Simulation summary

When NbMoInC (P-3m1) is calculated with DFT (PBEsol), the frequency of the lowest Γ-point optical mode (negative values denote imaginary frequencies) is 68.55 cm⁻¹.

We ran SevenNet-l3i5 (machine-learned potential) on NbNi7 (P-6m2) and found that its frequency of the lowest Γ-point optical mode (negative values denote imaginary frequencies) is 105.0 cm⁻¹.

We ran DFT (PBEsol) on Na2H4ScO4Cl (P4/nmm) and found that its frequency of the lowest Γ-point optical mode (negative values denote imaginary frequencies) is 66.66 cm⁻¹, its average electronic part of the relative permittivity is 2.575, its directionally averaged long-wavelength refractive index is 1.605 and its extraordinary minus ordinary refractive index is -0.038.

When GeSSe (P2) is calculated with DFT-LDA, the frequency of the lowest Γ-point optical mode (negative values denote imaginary frequencies) is 53.76 cm⁻¹.

When Cd6S4SeTe (P3m1) is calculated with PET-OMat-S (machine-learned potential), the frequency of the lowest Γ-point optical mode (negative values denote imaginary frequencies) is 20.73 cm⁻¹.

We ran vdW-DF-cx on LuAu2 (P6/mmm) (+2.4% uniaxial strain along [0001]) and found that its frequency of the lowest Γ-point optical mode (negative values denote imaginary frequencies) is 40.55 cm⁻¹.

When SrSi2-type barium silicide ((001)-plane biaxial strain: -1.5%) is calculated with DFT (PBEsol), the frequency of the lowest Γ-point optical mode (negative values denote imaginary frequencies) is 57.54 cm⁻¹.

We ran rVV10 on C12H14MnN4O14 (P-1) (P = 0.5 GPa) and found that its frequency of the lowest Γ-point optical mode (negative values denote imaginary frequencies) is 58.69 cm⁻¹.

We ran DFT (PBEsol) on Fe3Ir4Si (I4/mmm) (remark: not the ground state) and found that its frequency of the lowest Γ-point optical mode (negative values denote imaginary frequencies) is 74.96 cm⁻¹.

We ran r2SCAN meta-GGA on MoIrRh3Ni3 (P-4m2) and found that its frequency of the lowest Γ-point optical mode (negative values denote imaginary frequencies) is 108.3 cm⁻¹.

When ordered AlP0.2As0.8 (Imm2) is calculated with DFT (PBEsol), the frequency of the lowest Γ-point optical mode (negative values denote imaginary frequencies) is 74.31 cm⁻¹.

We ran DFT (PBEsol) on FeTi2Te4 (C2/m) and found that its frequency of the lowest Γ-point optical mode (negative values denote imaginary frequencies) is 88.34 cm⁻¹.

We ran PET-MAD-S 1.6 (machine-learned potential) on PbZnSe2 (C2/m) and found that its frequency of the lowest Γ-point optical mode (negative values denote imaginary frequencies) is -109.0 cm⁻¹.

When RbNaPb2P2 (P3m1) is calculated with PET-OMat-S (machine-learned potential), the frequency of the lowest Γ-point optical mode (negative values denote imaginary frequencies) is 23.76 cm⁻¹.

When HfZrTa2N4 (R3m) is calculated with PET-OMat-S (machine-learned potential), the frequency of the lowest Γ-point optical mode (negative values denote imaginary frequencies) is 83.19 cm⁻¹.

We ran DFT (PBEsol) on SbGaN2 (R-3m) and found that its frequency of the lowest Γ-point optical mode (negative values denote imaginary frequencies) is -205.0 cm⁻¹.